{"compound": "tetragonal SrMgAgSn2 intermetallic", "space_group": "I-4m2", "system": "(100) face, 11.5-Å-thick slab", "method": "r2SCAN+D3(BJ)", "density of states N(E) averaged over approximately EF ± 0.2 eV [states/eV per atom]": 0.288}
{"compound": "tetragonal Hf5Co4Pd intermetallic", "space_group": "P4/mmm", "method": "PET-OMat-S (machine-learned potential)", "C44 [GPa]": 46.47, "ν_VRH": 0.357, "speed of sound (longitudinal, polycrystalline) [km/s]": 4.038, "transverse acoustic velocity vT in polycrystalline form [km/s]": 1.901, "elastic-constant Debye temperature TD [K]": 251.7}
{"compound": "orthorhombic TaCuGaAl intermetallic", "space_group": "Pmmm", "method": "DFT (PBEsol)", "density of states N(E) averaged over approximately EF ± 0.4 eV [states/eV per atom]": 0.261}
{"compound": "BaPdAg2Ga4", "space_group": "R-3m", "method": "DFT (LDA)", "density of states N(E) averaged over approximately EF ± 0.2 eV [states/eV per atom]": 0.428}
{"compound": "tetragonal LaY5Al4 intermetallic", "space_group": "P4/mmm", "method": "DFT (PBEsol)", "formation energy [eV per atom]": -0.35}
{"compound": "LaCuZnGa2", "space_group": "I-4m2", "system": "Li substituting for Cu, 1 in 5", "method": "optB88-vdW", "density of states N(E) averaged over approximately EF ± 0.4 eV [states/eV per atom]": 0.443}
{"compound": "tetragonal LaCu3Ga4 intermetallic", "space_group": "P4/mmm", "system": "neutral Cu on the Ga site, simulation box of 32 atoms", "method": "DFT (r2SCAN)", "mean radial displacement of the defect's first coordination shell (positive outward) [Å]": -0.036, "maximum host-atom displacement Δr_max [Å]": 0.083}
{"compound": "In2Al3P2As3", "space_group": "C2", "system": "(100) surface, 9.1 Å film", "method": "hybrid DFT (HSE06)", "calculated Eg (direct) [eV]": 1.764}
{"compound": "CuInGa3", "space_group": "P21/m", "method": "DFT (PBEsol)", "cell volume per atom [Å³/atom]": 17.6}
{"compound": "Ru3Ga2Al", "space_group": "Cmmm", "system": "(010) surface, 19.0 Å film", "method": "hybrid DFT (HSE06)", "calculated electronic band gap [eV]": 0.00}
{"compound": "tetragonal NbTe4 (niobium telluride)", "space_group": "P4/mcc", "system": "(100) face, 13.0-Å-thick slab", "method": "HISS+SOC", "calculated electronic band gap [eV]": 0.00, "observed": "bulk NbTe4 (P4/mcc): band gap 0 eV (metallic, no gap)"}
{"compound": "WInO4", "space_group": "P21/c", "method": "DFT (PBEsol)", "density of states N(E) averaged over approximately EF ± 0.4 eV [states/eV per atom]": 0.397}
{"compound": "tetragonal WO3", "space_group": "P4/ncc", "system": "W-site Rh, 12.5% Rh substitution", "method": "rVV10", "remark": "doubtful: the moment doesn't fit the electron count, so bands are partly filled on this k-mesh", "M_tot per cell [μ_B]": 2.777, "maximum atom-resolved spin moment [μ_B]": 1.080}
{"compound": "tetragonal Cs3TaO4 (cesium tantalum oxide)", "space_group": "I-42m", "method": "TM", "hole effective mass mh* harmonically averaged over directions [mₑ]": 2.845}
{"compound": "tetragonal Y3Rh2In intermetallic", "space_group": "P4/mmm", "system": "(110) face, 4.8-Å-thick slab", "method": "DFT (r2SCAN)", "E_vac − EF [eV]": 3.34}
{"compound": "Fe5Rh", "system": "(100) film, about 13 Å thick, with Cu for the outermost Fe", "method": "hybrid DFT (HSE06)", "density of states N(E) averaged over approximately EF ± 0.2 eV [states/eV per atom]": 0.300, "DOS spin polarization near EF [%]": -27.09, "maximum atom-resolved spin moment [μ_B]": 3.198}